DFT (r2SCAN) gives the (210) facet of L21 Mn2TiAl a work function of 3.84 eV.
DFT (r2SCAN) gives the (111) facet of L12 Fe3Al a work function of 4.77 eV.
DFT (r2SCAN) gives the (130) facet of Ti4CuO2 in Cmcm, no. 63 a work function of 3.54 eV.
DFT (r2SCAN) predicts that the (210) facet of FeNiSi in Pnma, no. 62 has a work function of 4.89 eV.
DFT (r2SCAN) gives the (110) facet of Mn4Si2B in I4/mmm, no. 139 a work function of 3.87 eV.
DFT-PBEsol predicts that the (111) facet of NiPd2Cu in P4/mmm, no. 123 has a work function of 5.17 eV.
DFT (r2SCAN) predicts that the (11-21) surface of YMn3B2 in P6/mmm has a work function of 3.70 eV.
DFT (r2SCAN) gives the (10-17) surface of MgIn2Sn2Sb2 in R-3m a work function of 4.79 eV.
DFT (r2SCAN) gives the (110) facet of Fe6CoPt2 in I4/mmm, no. 139 a work function of 4.79 eV.
DFT (r2SCAN) predicts that the (111) facet of L12 CrPt3 has a work function of 5.23 eV.
DFT (r2SCAN) predicts that the (10-12) facet of MnIr3Ga2 in P-3m1, no. 164 has a work function of 4.98 eV.
DFT (r2SCAN) predicts that the (100) facet of YRhSb in Pnma, no. 62 has a work function of 2.52 eV.
r²SCAN+rVV10 predicts that the (111) surface of CaMgAg2Bi2 in P21/m has a work function of 3.80 eV.
DFT (r2SCAN) gives the (101) facet of BaNdV2O6 in P4/mmm, no. 123 a work function of 3.06 eV.
DFT (r2SCAN) gives the (112) facet of BaSrNi2O4 in I4/mmm, no. 139 a work function of 3.20 eV.
DFT-PBEsol gives the (011) facet of BaCuTiTe3 in Cmcm, no. 63 a work function of 4.13 eV.
DFT (r2SCAN) gives the (001) surface of Cu3Sn in Cmcm a work function of 4.66 eV.
DFT (r2SCAN) predicts that the (20-21) facet of WRe2C2 in P63/mmc, no. 194 has a work function of 5.07 eV.
DFT (r2SCAN) gives the (11-20) facet of Co6GaGe in P-6m2, no. 187 a work function of 4.53 eV.
DFT (r2SCAN) gives the (10-12) facet of VN in P63/mmc, no. 194 a work function of 3.81 eV. Experiment gives VN (Fm-3m) a work function of 2.75 eV (thermionic emission).
DFT (r2SCAN) gives the (112) facet of Ti2VMn2C2 in I4/mmm, no. 139 a work function of 3.68 eV.
DFT (r2SCAN) gives the (100) facet of FeAl3 in P4/mmm, no. 123 a work function of 3.72 eV.
DFT (r2SCAN) predicts that the (210) facet of tetragonal Mo2NiB2 (no spin) has a work function of 4.78 eV.
DFT (r2SCAN) predicts that the (10-12) facet of Lu2Co3Ru in P63/mmc, no. 194 has a work function of 3.32 eV.